DFT results

rhombohedral SrGa2O3S (No. 148) was studied in r²SCANh, where its total magnetic moment per atom equals 0.0 μ_B/atom.

VPO5 (P21/m) was studied in r²SCAN, where its total magnetic moment per atom equals 0.0 μ_B/atom.

Within r²SCAN, cubic Nb6TcBi (No. 200) is found to have a total magnetic moment per atom of 0.0 μ_B/atom.

orthorhombic GaGeF7 (No. 20) was studied in r²SCAN+rVV10, where its total magnetic moment per atom equals 0.0 μ_B/atom.

orthorhombic Sr6CoRuSi (No. 63) was studied in r²SCAN, where its total magnetic moment per atom equals 0.0 μ_B/atom.

orthorhombic LiMg(SO4)F (No. 74) was studied in r²SCAN+U, where its total magnetic moment per atom equals 0.0 μ_B/atom.

cubic Li6MgI8 (No. 225) was studied in r²SCAN, where its total magnetic moment per atom equals 0.0 μ_B/atom.

cubic CuRuO3 (No. 204) was studied in r²SCAN+U, where its total magnetic moment per atom equals 0.3 μ_B/atom.

Within r²SCAN, Cu8Bi (P-3) is found to have a total magnetic moment per atom of 0.0 μ_B/atom.

trigonal Cr2Mn (No. 164) was studied in r²SCAN+rVV10, where its total magnetic moment per atom equals 0.0 μ_B/atom.

Cu2RhO2F (C2/m) was studied in r²SCAN (remark: the magnetic order is undecided), where its total magnetic moment per atom equals 0.0 μ_B/atom.

TlFeO(CO3) (P63) was studied in r²SCAN+U, where its total magnetic moment per atom equals 0.0 μ_B/atom.

cubic Laves phase YCo2 was studied in r²SCAN, where its total magnetic moment per atom equals 0.7 μ_B/atom. In the lab, YCo2 (amorphous) shows a saturation moment per atom of 1.07 μB (per Co atom, extrapolated to 0 K).

tetragonal ScOsO4 (No. 119) was studied in HSE, where its total magnetic moment per atom equals 0.0 μ_B/atom.

MgNpRuO6 (P21) was studied in r²SCAN, where its total magnetic moment per atom equals 0.0 μ_B/atom.

Within r²SCAN, InGaO (Pbca) is found to have a total magnetic moment per atom of 0.0 μ_B/atom.